Computed values

Compound  Symmetry  System  Method  Remark  Result  experiment
CaZrO3  R3c  (11-20) surface, 11.3 Å film  DFT (r2SCAN)  -  mean distance to the nearest neighbour 2.087 Å; distance between the film's outermost nuclei 10.25 Å; shortest distance between two atoms 1.947 Å  -
CsVSSe2  P-1  (100) surface, 10.9 Å film  DFT-PBEsol  -  electron affinity 3.8 eV  -
1T-tantalum(IV) sulfide  -  Sb substituting for Ta (Sb_Ta), 1 in 9  rVV10  -  substitution energy 2.8 eV  -
Ti₂CoNiGe₂  Pmc2₁, orthorhombic  -  r2SCAN+rVV10  -  formation energy -0.6 eV per atom  -
Fe₂Pd₈Ag(100) surface  C2/m, monoclinic  6.6 Å film  hybrid DFT (HSE06)  -  density of states within about 0.2 eV of the Fermi level 0.291 states/eV per atom; spin polarisation near the Fermi level -33.58 %  -
SnGeSTe  Pm, monoclinic  -  hybrid DFT (HSE06)  -  calculated band gap 0.8 eV  -
Rh₂PtIn(100) surface  I4/mmm, tetragonal  4.0 Å film  r2SCAN+SOC  doubtful: it includes the strain energy of another functional's geometry  surface energy 1.7 J/m²  -
Zr₂PS₂  R3̄m, rhombohedral  Se substituting for S (Se_S), 1 in 14  r2SCAN+D3(BJ)  -  lattice constant a 3.678 Å; lattice constant c 26.77 Å; mean distance from the doped site to its 3 nearest neighbours 2.681 Å; change in volume per atom 0.537 %  -
RbHgBiBr₆  P312, trigonal  -  DFT-PBEsol  -  lattice constant a 7.320 Å; lattice constant c 7.430 Å  -
In₂Ga₃N₃As₂(010) surface  Cm, monoclinic  7.2 Å film  vdW-DF2  -  ionization energy 5.4 eV  -
Y₂IrRh  Fm3̄m, cubic  Pd substituting for Ir (Pd_Ir), 1 in 8  DFT-PBEsol  -  density of states within about 0.4 eV of the Fermi level 0.422 states/eV per atom  -
InAl₃B₂As₆  P1, triclinic  Hg substituting for B (Hg_B) (site 1 of 2), 1 in 4  AM05  doubtful: it includes the strain energy of another functional's geometry  substitution energy -0.9 eV  -
Sr₃Cu₂Fe₂As₄  P3̄m1, trigonal  neutral missing Sr atom (v_Sr) (next to 6 As, 3 Cu and 3 Fe), 33-atom cell  DFT (r2SCAN)  -  density of states within about 0.4 eV of the Fermi level 0.351 states/eV per atom; spin polarisation near the Fermi level -15.01 %; net spin moment of the cell 20.41 μB; largest spin moment on one atom 3.215 μB  -
Ca₄MgCo₃S₈  Fmm2, orthorhombic  -  PET-OMat-S (machine-learned potential)  -  formation energy -1.2 eV per atom  -
KScSe₂  -  (112̄0) thin film, about 14 Å thick (on the ordered crystal's own axes), with Rb for the outermost K  DFT (r2SCAN)  -  electron affinity 2.5 eV  -
LaNdAl₂O₂Se₄  Cm, monoclinic  -  DFT-PBEsol  -  largest spin moment on one atom 2.937 μB  -
Hf₃S₂Te₄  P3m1, trigonal  I substituting for Te (I_Te) (site 1 of 4), 1 in 16  PET-OMat-S (machine-learned potential)  doubtful: it includes the strain energy of another functional's geometry  substitution energy -0.2 eV  -
ullmannite-type IrSbSe(001) surface  P2₁3, cubic  6.2 Å film  DFT (r2SCAN)  -  ionization energy 5.0 eV  -
LaPdBi₂  C2/m, monoclinic  neutral La self-interstitial (Laᵢ), 32-atom cell, from the pure elements  DFT (r2SCAN)  -  formation energy 0.0 eV  -
Tl2Pb2Se3  C2/m  -  r2SCAN+SOC  -  electron effective mass 0.20 electron masses  -
BaSc₂HfO₆  Pmc2₁, orthorhombic  neutral antisite Sc on the Ba sublattice (Sc_Ba), 40-atom cell, from the pure elements  hybrid DFT (HSE06)  doubtful: it includes the strain energy of another functional's geometry  formation energy 0.7 eV  -
AgCu₂PS₄  Pmn2₁, orthorhombic  Mn substituting for P (Mn_P), 1 in 4  optB88-vdW  -  net spin moment of the cell 2 μB; largest spin moment on one atom 2.023 μB  -
alpha-stannous oxide  P4/nmm, tetragonal  2D sheet, 2 layers  DFT (r2SCAN)  -  electron affinity 3.5 eV  SnO (P4/nmm): electron affinity = 3.8 eV (printed film about 4 nm thick, UPS)
PbTe3  P4/nmm  Al substituting for Pb, 1 in 8  r2SCAN-L  doubtful: it includes the strain energy of another functional's geometry  substitution energy 0.1 eV  -